Simulation summary

When the oxygen vacancy with added fluorine near the interface between Al₂O₃ and (001) germanium (depth 0.4 Å into a-Al₂O₃ above interface 1, the upper Ge(001) face) is calculated with HSE06 (remark: one site in one model; one charge is only metastable; includes a wider rearrangement of the stack; its depth differs with its charge; this method missed its lab check), the Et − Ev (-1/-2), Ge is 1.02 eV and the Et − Ev (-1/-3), Ge is 0.89 eV. When the reaction AlBr2* + F* + SiBr4(g) → AlBr3* + SiFBr3(g) at a top Al atom (originally bonded to 3 F and 3 O) on fluorinated α-Al₂O₃ (0001) surface with an F coverage of 10.2 nm⁻² (rebuilt surface structure, A_cell = 1.37 nm²) is calculated with RPBE//r2SCAN+rVV10 (remark: not checked against measurements; a state may be metastable; the surface has many rebuilt forms, and lower ones may exist), the ΔE_uptake of the ligand is 0.23 eV. When an O atom (bonded to 3 In and 1 Ga; 2.96 Å from the defect) at an O vacancy holding two H (charge 0; as two H on metals; the missing O was bonded to 2 Ga; nearest metals Ga at 1.7 Å, Ga at 1.9 Å, Ga at 2.6 Å, In at 3.4 Å and In at 3.5 Å) in a-InGaO (In:Ga = 1:2) is calculated with r2SCAN (remark: such values missed their lab check; a learned potential made the glass; includes a lasting rearrangement of the glass), the C_Q (e²qQ/h) of ¹⁷O is 1.54 MHz and the asymmetry ηQ of the quadrupole coupling tensor is 0.74. We ran rev-vdW-DF2 on the band of the rock of CH3 bonded to Si (the highest in wavenumber of 3 such; 3 modes per cell) at the reacting site before the step O-SiMe3* + SiCl4 → O-SiCl3* + SiMe3Cl (earlier: SiMe3(NMe2) binds at O-H and loses NMe2 as HNMe2) on hydroxylated (101) face of α-cristobalite SiO₂ with 4.9 OH nm⁻² present as single silanols (lateral cell size 1.6 nm²) (remark: such values missed their lab check in r2SCAN+rVV10) and found that its ω_harm (intensity-weighted mean) is 839 cm^-1.